Relaxed structures from a DFT study of interstitial Si at the C core of the 90° Shockley partial in SiC (F-43m)

They can include metastable forms and reference structures, such as a clean host or a free molecule. Learned potentials proposed many of the starting structures, and made any amorphous part.

The defect in the perfect supercell (C288Si289), relaxed in r2SCAN:
577
Lattice="16.0065 -15.0911 0 16.0065 15.0911 0 0 0 12.3218" pbc="T T T"
C 16.007 -13.202 0.001
Si 17.785 -12.575 0.001
C 12.448 -10.688 0.001
C 17.783 -10.689 0
Si 14.227 -10.06 0.001
Si 19.559 -10.062 0
C 8.893 -8.173 0.001
C 14.226 -8.174 0
C 19.558 -8.175 0
Si 10.671 -7.545 0
Si 16.003 -7.546 0
Si 21.331 -7.545 0.001
C 10.671 -5.659 0
C 16.004 -5.66 0
C 21.328 -5.659 0.001
Si 7.117 -5.03 0.001
Si 12.449 -5.031 0
Si 17.78 -5.03 0
Si 23.086 -5.023 0.014
C 7.116 -3.143 0
C 12.45 -3.144 0
C 17.783 -3.145 0
C 23.116 -3.141 0
C 28.459 -3.098 0.009
Si 3.562 -2.514 0.001
Si 8.894 -2.516 0
Si 14.228 -2.517 0
Si 19.559 -2.515 0
Si 24.881 -2.487 0.014
C 3.557 -0.63 0.001
C 8.893 -0.628 0
C 14.229 -0.63 0
C 19.563 -0.629 0
C 24.894 -0.617 0.004
C 30.237 -0.62 0.001
Si 0.005 0.007 0.002
Si 5.336 -0.002 0
Si 10.671 -0.004 0.001
Si 16.008 -0.004 0
Si 21.339 0.003 0.001
Si 26.674 0.008 0.003
C 5.333 1.884 0
C 10.672 1.888 0
C 16.009 1.883 0.001
C 21.342 1.888 0.001
C 26.676 1.89 0.001
Si 7.109 2.508 0.002
Si 17.788 2.512 0.001
Si 23.119 2.518 0.001
Si 28.455 2.52 0.001
C 7.106 4.395 0
C 12.454 4.41 0
C 17.788 4.4 0.002
C 23.121 4.403 0.001
Si 8.878 5.006 0.002
Si 14.245 4.999 0.013
Si 19.569 5.029 0.001
Si 24.899 5.033 0.001
C 8.847 6.899 0.004
C 14.257 6.895 0.032
C 19.569 6.916 0.002
Si 16.043 7.541 0.009
Si 21.348 7.546 0.002
C 16.006 9.426 0.005
C 21.345 9.432 0.001
Si 17.798 10.062 0.003
C 17.786 11.947 0.001
Si 14.249 12.597 0.009
Si 10.583 7.423 0.148
Si 12.554 10.183 0.127
Si 15.117 -12.573 1.541
C 15.115 -10.689 1.541
C 20.449 -10.69 1.54
Si 11.559 -10.058 1.541
Si 16.893 -10.06 1.54
C 11.56 -8.173 1.541
C 16.892 -8.175 1.54
C 22.22 -8.176 1.543
Si 8.005 -7.544 1.541
Si 13.337 -7.545 1.54
Si 18.668 -7.546 1.541
C 8.005 -5.658 1.54
C 13.338 -5.659 1.54
C 18.669 -5.66 1.541
C 24.011 -5.661 1.529
Si 9.783 -5.03 1.54
Si 15.115 -5.031 1.54
Si 20.442 -5.028 1.542
C 25.792 -3.15 1.53
C 4.448 -3.144 1.541
C 9.783 -3.144 1.54
C 15.117 -3.145 1.54
C 20.449 -3.143 1.54
Si 6.227 -2.515 1.541
Si 11.561 -2.517 1.54
Si 16.894 -2.517 1.54
Si 22.221 -2.51 1.543
C 0.89 -0.627 1.541
C 6.225 -0.629 1.541
C 11.561 -0.629 1.54
C 16.896 -0.631 1.54
C 22.229 -0.627 1.541
C 27.564 -0.618 1.545
Si 2.67 0.001 1.541
Si 8.004 -0.002 1.54
Si 13.339 -0.004 1.54
Si 18.674 -0.001 1.54
Si 24.004 0.009 1.544
Si 29.346 0.007 1.545
C 2.667 1.887 1.541
C 8.003 1.885 1.54
C 13.34 1.887 1.54
C 18.676 1.885 1.541
C 24.008 1.891 1.542
C 29.344 1.889 1.541
Si 4.445 2.514 1.541
Si 9.78 2.507 1.544
Si 15.123 2.505 1.542
Si 20.453 2.516 1.541
Si 25.786 2.52 1.542
C 9.781 4.399 1.541
C 15.126 4.392 1.547
C 20.455 4.402 1.541
C 25.788 4.404 1.541
Si 6.217 5.026 1.544
Si 16.906 5.024 1.545
Si 22.233 5.032 1.541
C 16.908 6.913 1.548
C 22.234 6.918 1.541
Si 18.687 7.545 1.544
C 18.678 9.431 1.542
Si 20.459 10.061 1.542
C 15.122 11.95 1.544
Si 16.905 12.58 1.545
Si 23.985 -7.546 1.555
Si 25.764 -5.023 1.577
Si 27.561 -2.487 1.558
Si 11.566 5.004 1.552
C 11.58 6.896 1.578
Si 13.352 7.532 1.564
C 13.362 9.424 1.577
Si 15.149 10.07 1.555
C 16.006 -13.204 3.081
Si 17.784 -12.575 3.081
C 12.448 -10.688 3.081
C 17.783 -10.69 3.081
Si 14.226 -10.059 3.081
Si 19.559 -10.061 3.08
C 8.893 -8.173 3.081
C 14.226 -8.174 3.08
C 19.557 -8.174 3.08
Si 10.671 -7.544 3.081
Si 16.003 -7.545 3.08
Si 21.33 -7.547 3.084
C 10.671 -5.659 3.081
C 16.004 -5.66 3.08
C 21.342 -5.659 3.078
Si 7.117 -5.03 3.081
Si 12.449 -5.031 3.08
Si 17.78 -5.031 3.081
Si 23.115 -5.023 3.082
C 7.115 -3.144 3.081
C 12.449 -3.145 3.08
C 17.783 -3.145 3.08
C 23.118 -3.143 3.079
C 28.457 -3.142 3.082
Si 3.562 -2.514 3.082
Si 8.894 -2.516 3.081
Si 14.227 -2.517 3.08
Si 19.559 -2.514 3.081
Si 24.891 -2.514 3.085
C 3.558 -0.628 3.081
C 8.893 -0.629 3.081
C 14.229 -0.631 3.08
C 19.562 -0.629 3.081
C 24.899 -0.63 3.079
C 30.235 -0.626 3.082
Si 0.002 0.002 3.082
Si 5.337 0 3.081
Si 10.672 -0.004 3.08
Si 16.007 -0.004 3.081
Si 21.338 0.002 3.081
Si 26.674 0.011 3.084
C 5.335 1.886 3.08
C 10.672 1.884 3.081
C 16.009 1.882 3.082
C 21.342 1.887 3.081
C 26.675 1.891 3.082
Si 7.113 2.513 3.08
Si 12.451 2.504 3.085
Si 17.788 2.512 3.081
Si 23.119 2.519 3.082
Si 28.454 2.519 3.082
C 7.112 4.401 3.08
C 12.455 4.392 3.086
C 17.79 4.399 3.083
C 23.121 4.403 3.082
Si 8.887 5.024 3.085
Si 14.236 5.022 3.084
Si 19.568 5.029 3.083
Si 24.899 5.033 3.081
C 8.891 6.916 3.08
C 14.238 6.912 3.086
C 19.57 6.916 3.083
Si 10.667 7.544 3.1
Si 16.019 7.542 3.087
Si 21.348 7.546 3.082
C 10.678 9.429 3.073
C 16.018 9.43 3.087
C 21.346 9.432 3.081
Si 12.45 10.067 3.108
Si 17.798 10.063 3.084
C 17.79 11.947 3.082
Si 14.233 12.584 3.084
Si 15.116 -12.574 4.621
C 15.115 -10.689 4.621
C 20.45 -10.69 4.62
Si 11.559 -10.059 4.621
Si 16.893 -10.06 4.62
C 11.559 -8.173 4.621
C 16.892 -8.175 4.62
C 22.226 -8.174 4.619
Si 8.006 -7.544 4.621
Si 13.337 -7.545 4.621
Si 18.668 -7.545 4.62
Si 23.998 -7.549 4.62
C 8.005 -5.658 4.622
C 13.337 -5.659 4.621
C 18.672 -5.659 4.619
C 24.01 -5.66 4.619
Si 9.783 -5.03 4.621
Si 15.115 -5.031 4.62
Si 20.447 -5.029 4.619
Si 25.781 -5.021 4.616
C 4.45 -3.144 4.622
C 9.782 -3.144 4.621
C 15.116 -3.145 4.62
C 20.451 -3.144 4.62
C 25.788 -3.143 4.62
Si 6.228 -2.515 4.621
Si 11.561 -2.517 4.621
Si 16.894 -2.517 4.62
Si 22.226 -2.511 4.619
Si 27.564 -2.507 4.622
C 0.89 -0.628 4.622
C 6.226 -0.629 4.621
C 11.561 -0.631 4.621
C 16.896 -0.632 4.621
C 22.229 -0.628 4.62
C 27.565 -0.625 4.621
Si 2.669 0.001 4.621
Si 8.004 -0.002 4.621
Si 13.341 -0.006 4.62
Si 18.673 -0.001 4.621
Si 24.006 0.002 4.621
Si 29.345 0.006 4.621
C 2.667 1.887 4.621
C 8.003 1.886 4.621
C 13.343 1.879 4.621
C 18.675 1.885 4.621
C 24.009 1.887 4.621
C 29.344 1.888 4.621
Si 4.445 2.515 4.621
Si 9.782 2.51 4.62
Si 15.121 2.508 4.622
Si 20.453 2.515 4.621
Si 25.786 2.521 4.621
C 9.782 4.399 4.62
C 15.122 4.398 4.622
C 20.456 4.401 4.622
C 25.787 4.404 4.621
Si 6.221 5.029 4.619
Si 11.559 5.02 4.623
Si 16.902 5.026 4.621
Si 22.233 5.032 4.622
C 11.564 6.913 4.622
C 16.903 6.913 4.623
C 22.235 6.918 4.622
Si 13.346 7.543 4.62
Si 18.683 7.544 4.623
C 13.346 9.429 4.623
C 18.682 9.431 4.622
Si 15.127 10.062 4.624
Si 20.46 10.062 4.621
C 15.12 11.947 4.621
Si 16.901 12.579 4.62
Si 10.659 7.539 6.141
Si 12.452 10.075 6.134
C 16.006 -13.204 6.161
Si 17.784 -12.575 6.161
C 12.448 -10.688 6.161
C 17.782 -10.69 6.16
Si 14.226 -10.06 6.161
Si 19.559 -10.061 6.16
C 8.893 -8.173 6.162
C 14.226 -8.174 6.161
C 19.558 -8.175 6.159
Si 10.671 -7.545 6.161
Si 16.003 -7.545 6.16
Si 21.331 -7.545 6.156
C 10.671 -5.659 6.161
C 16.004 -5.66 6.16
C 21.338 -5.659 6.159
Si 7.117 -5.03 6.162
Si 12.449 -5.031 6.161
Si 17.781 -5.03 6.159
Si 23.109 -5.027 6.154
C 7.116 -3.144 6.161
C 12.449 -3.145 6.161
C 17.783 -3.145 6.16
C 23.119 -3.143 6.16
C 28.457 -3.14 6.159
Si 3.562 -2.514 6.161
Si 8.894 -2.516 6.161
Si 14.227 -2.517 6.161
Si 19.559 -2.515 6.159
Si 24.892 -2.508 6.154
C 3.558 -0.628 6.161
C 8.893 -0.63 6.161
C 14.228 -0.631 6.162
C 19.563 -0.629 6.16
C 24.898 -0.628 6.162
C 30.234 -0.627 6.161
Si 0.002 0.004 6.16
Si 5.337 0 6.161
Si 10.671 -0.004 6.161
Si 16.008 -0.005 6.16
Si 21.339 0.003 6.16
Si 26.673 0.008 6.159
C 5.335 1.886 6.16
C 10.672 1.884 6.16
C 16.009 1.881 6.16
C 21.342 1.887 6.161
C 26.675 1.891 6.161
Si 7.112 2.512 6.16
Si 12.453 2.504 6.157
Si 17.788 2.512 6.161
Si 23.119 2.518 6.16
Si 28.455 2.519 6.161
C 7.112 4.401 6.16
C 12.455 4.391 6.156
C 17.789 4.399 6.161
C 23.121 4.403 6.161
Si 8.888 5.025 6.155
Si 14.233 5.022 6.161
Si 19.568 5.029 6.161
Si 24.899 5.033 6.162
C 8.888 6.914 6.157
C 14.233 6.914 6.161
C 19.57 6.916 6.161
Si 16.017 7.543 6.158
Si 21.348 7.546 6.162
C 10.676 9.43 6.166
C 16.018 9.429 6.158
C 21.345 9.432 6.162
Si 17.797 10.061 6.16
C 17.788 11.947 6.161
Si 14.232 12.581 6.159
Si 15.117 -12.573 7.701
C 15.115 -10.689 7.701
C 20.448 -10.691 7.7
Si 11.559 -10.058 7.702
Si 16.893 -10.06 7.701
C 11.56 -8.173 7.702
C 16.892 -8.175 7.7
C 22.219 -8.176 7.697
Si 8.006 -7.545 7.702
Si 13.337 -7.545 7.701
Si 18.668 -7.546 7.699
Si 23.984 -7.548 7.677
C 8.005 -5.658 7.702
C 13.338 -5.659 7.701
C 18.669 -5.66 7.699
C 24.005 -5.663 7.705
Si 9.783 -5.03 7.702
Si 15.115 -5.031 7.701
Si 20.442 -5.028 7.696
Si 25.756 -5.019 7.668
C 4.448 -3.144 7.702
C 9.783 -3.144 7.702
C 15.117 -3.145 7.701
C 20.448 -3.144 7.699
C 25.792 -3.146 7.707
Si 6.227 -2.515 7.701
Si 11.561 -2.517 7.701
Si 16.894 -2.517 7.701
Si 22.221 -2.51 7.697
Si 27.562 -2.487 7.677
C 0.89 -0.628 7.701
C 6.225 -0.629 7.701
C 11.561 -0.63 7.701
C 16.896 -0.631 7.701
C 22.229 -0.627 7.7
C 27.564 -0.618 7.699
Si 2.67 0.001 7.701
Si 8.004 -0.003 7.7
Si 13.339 -0.004 7.702
Si 18.674 -0.001 7.701
Si 24.004 0.009 7.697
Si 29.346 0.007 7.7
C 2.667 1.887 7.701
C 8.002 1.885 7.7
C 13.34 1.887 7.703
C 18.676 1.885 7.701
C 24.008 1.89 7.7
C 29.344 1.889 7.701
Si 4.445 2.514 7.7
Si 9.78 2.506 7.699
Si 15.123 2.505 7.699
Si 20.453 2.515 7.702
Si 25.786 2.52 7.701
C 9.781 4.398 7.699
C 15.125 4.392 7.697
C 20.455 4.401 7.702
C 25.788 4.404 7.702
Si 6.216 5.026 7.698
Si 11.565 5.001 7.685
Si 16.905 5.024 7.701
Si 22.233 5.031 7.702
C 11.575 6.894 7.666
C 16.906 6.914 7.697
C 22.234 6.917 7.702
Si 13.348 7.534 7.694
Si 18.686 7.544 7.699
C 13.361 9.428 7.67
C 18.677 9.43 7.703
Si 15.149 10.072 7.685
Si 20.458 10.061 7.703
C 15.122 11.95 7.7
Si 16.905 12.58 7.7
Si 10.582 7.453 9.082
Si 12.523 10.17 9.109
C 16.006 -13.203 9.242
Si 17.785 -12.575 9.241
C 12.448 -10.688 9.242
C 17.783 -10.689 9.241
Si 14.227 -10.059 9.242
Si 19.559 -10.061 9.24
C 8.893 -8.173 9.242
C 14.226 -8.174 9.241
C 19.557 -8.175 9.24
Si 10.671 -7.544 9.242
Si 16.004 -7.546 9.241
Si 21.328 -7.547 9.238
C 10.671 -5.659 9.242
C 16.004 -5.66 9.241
C 21.329 -5.66 9.237
Si 7.117 -5.03 9.242
Si 12.449 -5.031 9.241
Si 17.78 -5.031 9.24
Si 23.089 -5.018 9.224
C 7.115 -3.143 9.242
C 12.45 -3.144 9.241
C 17.784 -3.145 9.241
C 23.113 -3.14 9.239
C 28.461 -3.104 9.233
Si 3.562 -2.515 9.242
Si 8.894 -2.516 9.242
Si 14.228 -2.517 9.241
Si 19.559 -2.514 9.24
Si 24.877 -2.493 9.227
C 3.557 -0.63 9.242
C 8.893 -0.628 9.242
C 14.229 -0.63 9.242
C 19.562 -0.629 9.241
C 24.895 -0.619 9.239
C 30.237 -0.619 9.242
Si 0.005 0.006 9.242
Si 5.336 -0.002 9.242
Si 10.672 -0.004 9.241
Si 16.008 -0.004 9.242
Si 21.339 0.002 9.241
Si 26.674 0.011 9.239
C 5.333 1.884 9.242
C 10.672 1.886 9.24
C 16.009 1.883 9.241
C 21.342 1.887 9.242
C 26.676 1.891 9.242
Si 7.11 2.508 9.239
Si 12.449 2.505 9.245
Si 17.788 2.512 9.241
Si 23.119 2.519 9.241
Si 28.455 2.519 9.242
C 7.104 4.395 9.239
C 12.449 4.413 9.245
C 17.789 4.399 9.242
C 23.121 4.403 9.242
Si 8.873 5.001 9.236
Si 14.245 5.001 9.231
Si 19.568 5.029 9.242
Si 24.899 5.032 9.242
C 8.852 6.898 9.234
C 14.258 6.893 9.212
C 19.568 6.916 9.242
Si 16.04 7.539 9.237
Si 21.348 7.546 9.242
C 16 9.429 9.243
C 21.345 9.432 9.243
Si 17.797 10.065 9.242
C 17.787 11.947 9.242
Si 14.252 12.603 9.232
C 10.68 9.417 9.271
Si 15.117 -12.573 10.783
C 15.115 -10.689 10.782
C 20.449 -10.691 10.781
Si 11.559 -10.059 10.782
Si 16.893 -10.06 10.781
C 11.56 -8.173 10.782
C 16.893 -8.175 10.781
C 22.22 -8.176 10.779
Si 23.981 -7.556 10.784
Si 8.005 -7.545 10.782
Si 13.338 -7.545 10.782
Si 18.669 -7.546 10.781
C 8.005 -5.658 10.782
C 13.338 -5.659 10.782
C 18.669 -5.66 10.781
C 23.964 -5.664 10.782
Si 9.783 -5.03 10.782
Si 15.116 -5.031 10.781
Si 20.441 -5.029 10.781
Si 25.623 -4.908 10.752
C 4.448 -3.144 10.783
C 9.783 -3.144 10.782
C 15.117 -3.145 10.781
C 20.45 -3.144 10.781
C 25.776 -3.097 10.783
Si 6.228 -2.515 10.782
Si 11.561 -2.517 10.782
Si 16.894 -2.517 10.781
Si 22.222 -2.508 10.78
Si 27.563 -2.497 10.786
C 0.887 -0.63 10.783
C 6.226 -0.628 10.782
C 11.561 -0.629 10.782
C 16.896 -0.631 10.782
C 22.229 -0.626 10.781
C 27.566 -0.624 10.781
Si 2.67 0 10.783
Si 8.005 -0.002 10.782
Si 13.34 -0.005 10.781
Si 18.674 -0.001 10.782
Si 24.003 0.008 10.782
Si 29.347 0.01 10.782
C 2.666 1.885 10.782
C 8.004 1.889 10.782
C 13.341 1.885 10.781
C 18.675 1.885 10.782
C 24.009 1.89 10.782
C 29.344 1.89 10.783
Si 4.444 2.513 10.782
Si 9.784 2.508 10.779
Si 15.123 2.505 10.783
Si 20.454 2.515 10.782
Si 25.787 2.52 10.782
C 9.781 4.413 10.779
C 15.122 4.397 10.783
C 20.455 4.401 10.783
C 25.788 4.404 10.782
Si 6.217 5.026 10.78
Si 11.558 4.986 10.79
Si 16.907 5.024 10.781
Si 22.233 5.032 10.783
C 16.905 6.913 10.783
C 22.234 6.917 10.782
C 11.557 6.979 10.79
Si 13.521 7.447 10.778
Si 18.687 7.544 10.784
Si 11.567 8.815 10.766
C 13.305 9.414 10.79
C 18.677 9.431 10.782
Si 15.165 10.071 10.792
Si 20.459 10.062 10.782
C 15.109 11.943 10.78
Si 16.906 12.579 10.781
Si 12.452 2.506 12.319
C 10.699 9.403 12.274
